Calculated properties

Calculations on monoclinic S3Sn2Tl2 (space group No. 15) with r2SCAN+rVV10 yield a cell volume per atom of 27 Å^3/atom.
With r2SCAN meta-GGA, we obtain for monoclinic ordered Sn0.5Ge0.5Se (space group No. 8) a cell volume per atom of 26 Å^3/atom.
With r2SCAN meta-GGA, we obtain for monoclinic Sb2Zn (space group No. 14) a cell volume per atom of 31 Å^3/atom.
With r2SCAN+rVV10, we obtain for trigonal Ga2HfS4 (space group No. 156) a cell volume per atom of 22 Å^3/atom.
With r2SCAN meta-GGA, we obtain for Tm2Au2In (space group P4/mbm) a cell volume per atom of 22 Å^3/atom.
Calculations on tetragonal BiOSr2 (space group No. 129) with r2SCAN meta-GGA yield a cell volume per atom of 29 Å^3/atom.
With r2SCAN+rVV10, we obtain for triclinic Cl3F12In2P2Sb (space group No. 1) a cell volume per atom of 20 Å^3/atom.
With HSE06 hybrid DFT, we obtain for LaMgIO6 (space group P-31c) a cell volume per atom of 13 Å^3/atom.
With r2SCAN+rVV10, we obtain for cubic GeLa4Se3 (space group No. 221) a cell volume per atom of 29 Å^3/atom.
Calculations on cubic BiK2Tl (space group No. 225) with r2SCAN+rVV10 yield a cell volume per atom of 35 Å^3/atom.
With r2SCAN meta-GGA, we obtain for tetragonal CeO16Zr7 (space group No. 111) a cell volume per atom of 15 Å^3/atom.
Calculations on monoclinic CdCu2S3SiTe (space group No. 8) with HSE06 hybrid DFT yield a cell volume per atom of 21 Å^3/atom.
Calculations on ScNbO4 (space group P21/c) with HSE06 hybrid DFT yield a cell volume per atom of 12 Å^3/atom.
With r2SCAN meta-GGA, we obtain for BaCaNb2O6 (space group R32) a cell volume per atom of 13 Å^3/atom.
With r2SCAN meta-GGA, we obtain for orthorhombic Ba2GaNaSe4 (space group No. 62) a cell volume per atom of 30 Å^3/atom.
With r2SCAN meta-GGA, we obtain for tetragonal Mo7Ti (space group No. 123) a cell volume per atom of 16 Å^3/atom.